Simulation summary

| formula | space group | functional | result |
|---|---|---|---|
| Ca2NiRh | R3m | r2SCAN+rVV10 | mean Bader charge (Ca) 1.10 e; mean Bader charge (Ni) -0.73 e; mean Bader charge (Rh) -1.47 e |
| CoMn3Nb2 | P6_3/mmc | DFT-r2SCAN | mean Bader charge (Nb) 0.72 e; mean Bader charge (Mn) -0.21 e; mean Bader charge (Co) -0.82 e |
| IrRhSr2 | Amm2 | DFT-r2SCAN | mean Bader charge (Sr) 1.30 e; mean Bader charge (Rh) -1.17 e; mean Bader charge (Ir) -1.44 e |
| FePtAl2 | P4/mmm | DFT-r2SCAN | mean Bader charge (Fe) -0.69 e; mean Bader charge (Pt) -3.02 e; mean Bader charge (Al) 1.85 e |
| U2CoC2H | Immm | DFT-r2SCAN | mean Bader charge (U) 1.81 e; mean Bader charge (Co) 0.07 e; mean Bader charge (C) -1.62 e; mean Bader charge (H) -0.44 e |
| SrCa4Zn5 | P4/mmm | DFT-r2SCAN | mean Bader charge (Sr) 1.22 e; mean Bader charge (Ca) 1.29 e; mean Bader charge (Zn) -1.28 e |
| Ba2PdCl6 | P21/c | r2SCAN+rVV10 | mean Bader charge (Ba) 1.62 e; mean Bader charge (Pd) 0.65 e; mean Bader charge (Cl) -0.65 e |
| Ba4CaO15Zr5 | P4/mmm | DFT-r2SCAN | mean Bader charge (Ba) 1.58 e; mean Bader charge (Ca) 1.67 e; mean Bader charge (Zr) 2.65 e; mean Bader charge (O) -1.41 e |
| BaCaCuGe3 | Fmmm | DFT-r2SCAN | mean Bader charge (Ba) 1.23 e; mean Bader charge (Ca) 1.42 e; mean Bader charge (Cu) -0.32 e; mean Bader charge (Ge) -0.78 e |
| EuIn2Rh | Cmcm | DFT-r2SCAN | mean Bader charge (Eu) 1.27 e; mean Bader charge (Rh) -1.18 e; mean Bader charge (In) -0.04 e |
| CdC5ONH5Cl2 | C2/c | r2SCAN+rVV10 | mean Bader charge (N) -1.35 e; mean Bader charge (H) 0.20 e; mean Bader charge (Cd) 1.27 e; mean Bader charge (C) 0.34 e; mean Bader charge (O) -1.25 e; mean Bader charge (Cl) -0.68 e |
| AuCaGa2Pd | P4/nmm | DFT-r2SCAN | mean Bader charge (Ca) 1.45 e; mean Bader charge (Pd) -0.69 e; mean Bader charge (Au) -1.35 e; mean Bader charge (Ga) 0.29 e |
| BaMg3Zn | P6_3/mmc | DFT-r2SCAN | mean Bader charge (Ba) 0.92 e; mean Bader charge (Mg) 0.47 e; mean Bader charge (Zn) -2.33 e |
| Ga4HCl6 | Pmn21 | r2SCAN+rVV10 | mean Bader charge (Ga) 1.05 e; mean Bader charge (H) -0.35 e; mean Bader charge (Cl) -0.64 e |
| Cs3NpSe8Y3 | R-3m | r2SCAN+rVV10 | mean Bader charge (Cs) 0.79 e; mean Bader charge (Y) 1.97 e; mean Bader charge (Np) 1.92 e; mean Bader charge (Se) -1.28 e |
| CuIn3Ir2La3 | P-62m | DFT-r2SCAN | mean Bader charge (La) 1.43 e; mean Bader charge (Ir) -1.63 e; mean Bader charge (Cu) -0.70 e; mean Bader charge (In) -0.11 e |